DFT results

| formula | space group | system | method | result |
|---|---|---|---|---|
| ordered Hg₀.₅Cd₀.₅Se | P4̄m2, No. 115 | Agᵢ | the study of a defect (r2SCAN+rVV10, against HSE06's band edges) | defect formation energy E_f (E_F at midgap, most favorable chemical potentials) 0.21 eV; energy to form the interstitial from its elemental reservoir at a mid-gap Fermi level 0.21 eV |
| Al2CO | R-3m | Mg on Al's site | the study of a defect (r2SCAN, against HSE06's band edges) | defect formation energy E_f (E_F at midgap, most favorable chemical potentials) -1.45 eV; mid-gap defect formation energy minimised over sites and allowed chemical potentials -1.45 eV |
| ferroelectric LiTaO3 | R3c | Ru on Ta's site | the study of a defect (r2SCAN, against HSE06's band edges) | defect formation energy E_f (E_F at midgap, most favorable chemical potentials) 0.62 eV |
| AgZnInSe3 | Cm | interstitial Mg | the study of a defect (r2SCAN+rVV10, against HSE06's band edges) | defect formation energy E_f (E_F at midgap, most favorable chemical potentials) 1.89 eV; energy to form the interstitial from its elemental reservoir at a mid-gap Fermi level -0.57 eV |
| monoclinic zirconium(IV) oxide | - | Ru_Zr | the study of a defect (r2SCAN, against HSE06's band edges) | defect formation energy E_f (E_F at midgap, most favorable chemical potentials) 1.86 eV |
| InBiTe₃ | P2₁/m, No. 11 | Coᵢ | the study of a defect (r2SCAN+rVV10, against HSE06's band edges) | defect formation energy E_f (E_F at midgap, most favorable chemical potentials) 1.04 eV; energy to form the interstitial from its elemental reservoir at a mid-gap Fermi level 1.02 eV |
| Al₂Cu₂Se₃S | C2, No. 5 | Sb_Se | the study of a defect (r2SCAN, against HSE06's band edges) | defect formation energy E_f (E_F at midgap, most favorable chemical potentials) 1.41 eV |
| Ga₄HgP₄Se | R3m, No. 160 | Si_P | the study of a defect (r2SCAN, against HSE06's band edges) | defect formation energy E_f (E_F at midgap, most favorable chemical potentials) 1.46 eV |
| ordered Mg₀.₅Zn₀.₅O | P3m1, No. 156 | Cu_Mg | the study of a defect (r2SCAN, against HSE06's band edges) | defect formation energy E_f (E_F at midgap, most favorable chemical potentials) 0.72 eV |
| BiY₃O₆ | R3̄, No. 148 | Agᵢ | the study of a defect (r2SCAN, against HSE06's band edges, with one trapped carrier's self-interaction removed) | defect formation energy E_f (E_F at midgap, most favorable chemical potentials) 3.15 eV; energy to form the interstitial from its elemental reservoir at a mid-gap Fermi level 3.15 eV |
| ilmenite-type zinc metatitanate | - | Ag_Zn | the study of a defect (r2SCAN, against HSE06's band edges) | defect formation energy E_f (E_F at midgap, most favorable chemical potentials) 1.35 eV |
| CdCu₂GeTe₃Se | Cm, No. 8 | Zr_Cu | the study of a defect (r2SCAN+rVV10, against HSE06's band edges) | defect formation energy E_f (E_F at midgap, most favorable chemical potentials) 3.36 eV |